DFT results

formula & symmetry & theory & result \\
\hline
CuMg₂Nb₂O₈ & C2/c & r2SCAN & hole mass (along b) 9.5 m_e; hole mass (at 2° from c) 9.6 m_e \\
Mg₅Ga₂Bi & I4/mcm & r2SCAN & formation energy -0.14 eV/atom \\
C₁₆H₂₈N₂NiO₈ & P1̄ & r2SCAN+rVV10 shifted to the HSE06 gap & refractive index at long wavelengths 1.60; electronic permittivity 2.56; refractive index at 589 nm 1.61; birefringence at long wavelengths 0.071; birefringence at 589 nm 0.075; Abbe number 73 \\
MnNiPtCu & F4̄3m & r2SCAN & magnetisation 1.05 T; spin polarisation at Fermi level -21 % \\
InV₂Cl₆ & P3̄1m & r2SCAN+U+rVV10 & states at the Fermi level 0.042 per eV per atom \\
TiCoIr₆ & P4/mmm & r2SCAN & states at the Fermi level 0.76 per eV per atom \\
Ca₃Pt₄Cd₈ & Fm3̄m & r2SCAN & theoretical band gap with spin-orbit coupling 0.00 eV \\
KCrP₂SeS₆ & C2 & r2SCAN+rVV10 & nearest neighbours (P–S) 2.01 Å; nearest neighbours (P–Se) 2.29 Å; nearest neighbours (Cr–S) 2.41 Å; nearest neighbours (K–S) 3.36 Å \\
Ca11Ga7 & Fm-3m & r2SCAN & states at the Fermi level per eV per atom of its element (Ca 3d) 0.30; states at the Fermi level per eV per atom of its element (Ga 4s) 0.019; states at the Fermi level per eV per atom of its element (Ga 4p) 0.64 \\
Cs2SeS2 & Cmc21 & r2SCAN+rVV10 & formation energy -1.02 eV/atom \\
ScCo4Sn6 & I-42m & r2SCAN & shear modulus 56.7 GPa; Young's modulus 146 GPa; Poisson ratio 0.29; density 8.16 g/cm³; hydrostatic bulk modulus 114 GPa; universal anisotropy index 0.39 \\
Ti₆NbIn & Pm3̄ & r2SCAN & nearest neighbours (Ti–Ti) 2.60 Å; nearest neighbours (Ti–Nb) 2.92 Å; nearest neighbours (Ti–In) 2.93 Å \\
CoC₄N₂H₄Cl₂ & Cmmm & r2SCAN+rVV10 & quadrupole coupling size (H) 0.199 MHz; highest NQR line (H) 0.153 MHz; field gradient Vzz (Cl) -7.78 ×10²¹ V/m²; field gradient's asymmetry (Cl) 0.13; quadrupole coupling size (Cl) 15.4 MHz; highest NQR line (Cl) 7.71 MHz \\
In3AlF6 & Fmmm & r2SCAN & electron mass (along a) 0.17 m_e; electron mass (along c) 1.5 m_e; electron mass (along b) 2.0 m_e \\
LaPd2Bi & P63/mmc & r2SCAN & resistivity times mean free path along worst axis 25.4 ×10⁻¹⁶ Ω m² \\
La2PtCuGe4 & Amm2 & r2SCAN & formation energy -0.84 eV/atom \\